r2SCAN meta-GGA predicts that FeMnCuS₄ [P4₁22, tetragonal] has a minimum Cu–S interatomic distance of 2.25 angstrom, a minimum Mn–S interatomic distance of 2.35 angstrom and a minimum Fe–S interatomic distance of 2.39 angstrom.
r²SCAN+rVV10 gives Y6CSe2 [P21/c] a minimum Y–C interatomic distance of 2.45 angstrom and a minimum Y–Se interatomic distance of 2.84 angstrom.
r²SCAN+rVV10 predicts that C12H23Al2NO [P-1] has a minimum N–H interatomic distance of 1.02 angstrom, a minimum H–C interatomic distance of 1.08 angstrom, a minimum C–C interatomic distance of 1.38 angstrom, a minimum C–O interatomic distance of 1.41 angstrom and a minimum Al–C interatomic distance of 1.96 angstrom.
r2SCAN meta-GGA gives ZrFeKS₃ [Cmcm, orthorhombic] a minimum Fe–S interatomic distance of 2.28 angstrom, a minimum Zr–S interatomic distance of 2.61 angstrom and a minimum K–S interatomic distance of 3.15 angstrom.
r2SCAN meta-GGA gives RuOF [P4₁2₁2, tetragonal] a minimum Ru–O interatomic distance of 1.91 angstrom and a minimum Ru–F interatomic distance of 2.10 angstrom.
r2SCAN meta-GGA gives In₄Au₃PdLa₂ [P4̄m2, tetragonal] a minimum Au–In interatomic distance of 2.67 angstrom, a minimum Pd–In interatomic distance of 2.69 angstrom and a minimum La–In interatomic distance of 3.52 angstrom.
r2SCAN meta-GGA gives RbIn4 [I4/mmm] a minimum In–In interatomic distance of 2.90 angstrom and a minimum Rb–In interatomic distance of 3.78 angstrom.
r²SCAN+U gives Co₂Mg₃O₇ [Cmc2₁, orthorhombic] a minimum Co–O interatomic distance of 1.84 angstrom and a minimum Mg–O interatomic distance of 1.99 angstrom.
r2SCAN meta-GGA predicts that AlZr₂Hf [P4/mmm, tetragonal] has a minimum Zr–Al interatomic distance of 3.00 angstrom and a minimum Hf–Hf interatomic distance of 3.15 angstrom.
r2SCAN meta-GGA predicts that Al₂Ga₉Zn [P4/mmm, tetragonal] has a minimum Zn–Al interatomic distance of 2.68 angstrom and a minimum Ga–Ga interatomic distance of 2.69 angstrom.
r2SCAN meta-GGA predicts that V2Mn3 [I4/mmm] has a minimum V–Mn interatomic distance of 2.57 angstrom.
r2SCAN meta-GGA gives Zr₄AlC₂Bi [P6̄m2, hexagonal] a minimum Zr–C interatomic distance of 2.30 angstrom, a minimum Zr–Al interatomic distance of 3.05 angstrom and a minimum Zr–Bi interatomic distance of 3.14 angstrom.
r²SCAN+rVV10 gives Pb₃SbCl₃ [P2₁/m, monoclinic] a minimum Pb–Cl interatomic distance of 2.89 angstrom and a minimum Pb–Sb interatomic distance of 3.10 angstrom.
r²SCAN+rVV10 predicts that C7H10N6O8S [P-1] has a minimum C–C interatomic distance of 1.37 angstrom and a minimum C–S interatomic distance of 1.69 angstrom.
r2SCAN meta-GGA predicts that V₂ZrB₂ [I4/mmm, tetragonal] has a minimum B–B interatomic distance of 1.77 angstrom, a minimum V–B interatomic distance of 2.34 angstrom and a minimum Zr–B interatomic distance of 2.57 angstrom.
r2SCAN meta-GGA gives InZnCu₆ [P6̄m2, hexagonal] a minimum Cu–Cu interatomic distance of 2.51 angstrom, a minimum Cu–Zn interatomic distance of 2.63 angstrom and a minimum Cu–In interatomic distance of 2.64 angstrom.
r2SCAN meta-GGA gives Al₄CoY [Cmcm, orthorhombic] a minimum Co–Al interatomic distance of 2.28 angstrom, a minimum Al–Al interatomic distance of 2.56 angstrom and a minimum Y–Al interatomic distance of 3.04 angstrom.
r2SCAN meta-GGA gives Mn₃Ge [I4mm, tetragonal] a minimum Mn–Mn interatomic distance of 2.63 angstrom and a minimum Mn–Ge interatomic distance of 2.64 angstrom.
r²SCAN+rVV10 gives Tl₂TeSe₄ [C2/m, monoclinic] a minimum Se–Se interatomic distance of 2.38 angstrom, a minimum Te–Se interatomic distance of 2.82 angstrom and a minimum Tl–Se interatomic distance of 3.32 angstrom.
r²SCAN+U gives CrMgF₅ [Immm, orthorhombic] a minimum Cr–F interatomic distance of 1.85 angstrom and a minimum Mg–F interatomic distance of 1.88 angstrom.
r²SCAN+U gives UCeNa₂Cl₈ [P2/m, monoclinic] a minimum Ce–Cl interatomic distance of 2.71 angstrom, a minimum U–Cl interatomic distance of 2.72 angstrom and a minimum Na–Cl interatomic distance of 2.79 angstrom.
r2SCAN meta-GGA predicts that Nb₂SnBa₃O₉ [P3̄m1, trigonal] has a minimum Nb–O interatomic distance of 1.90 angstrom, a minimum Sn–O interatomic distance of 2.38 angstrom and a minimum Ba–O interatomic distance of 2.88 angstrom.
r2SCAN meta-GGA gives La₂B₄O₉ [P1̄, triclinic] a minimum B–O interatomic distance of 1.37 angstrom and a minimum La–O interatomic distance of 2.39 angstrom.
r²SCAN+rVV10 predicts that CeSrBr₆ [C2/c, monoclinic] has a minimum Ce–Br interatomic distance of 2.78 angstrom and a minimum Sr–Br interatomic distance of 3.03 angstrom.
r2SCAN meta-GGA gives CrTa₃ [P4/mmm, tetragonal] a minimum Ta–Cr interatomic distance of 2.70 angstrom and a minimum Ta–Ta interatomic distance of 2.86 angstrom.
r²SCAN+rVV10 gives Bi₃SmS₆ [P2₁/m, monoclinic] a minimum Bi–S interatomic distance of 2.64 angstrom and a minimum Sm–S interatomic distance of 2.86 angstrom.
r2SCAN meta-GGA predicts that OsCs₃F₇ [P4/mbm, tetragonal] has a minimum Os–F interatomic distance of 1.94 angstrom and a minimum Cs–F interatomic distance of 2.95 angstrom.
r2SCAN meta-GGA gives V₂YTlO₈ [I4̄m2, tetragonal] a minimum V–O interatomic distance of 1.71 angstrom, a minimum Y–O interatomic distance of 2.26 angstrom and a minimum Tl–O interatomic distance of 2.27 angstrom.
r2SCAN meta-GGA predicts that CuMnGaS4 [P4122] has a minimum Cu–S interatomic distance of 2.26 angstrom, a minimum Mn–S interatomic distance of 2.36 angstrom and a minimum Ga–S interatomic distance of 2.43 angstrom.
r2SCAN meta-GGA predicts that RhNi₂Sr [R3̄m, rhombohedral] has a minimum Ni–Rh interatomic distance of 2.42 angstrom and a minimum Sr–Ni interatomic distance of 2.85 angstrom.
r2SCAN meta-GGA gives Sc2NiIn8 [P4/mmm] a minimum Ni–In interatomic distance of 2.69 angstrom, a minimum In–In interatomic distance of 2.93 angstrom and a minimum Sc–In interatomic distance of 3.14 angstrom.
r²SCAN+rVV10 gives MgPb₂Cl₆ [P4₂/mnm, tetragonal] a minimum Mg–Cl interatomic distance of 2.51 angstrom and a minimum Pb–Cl interatomic distance of 2.87 angstrom.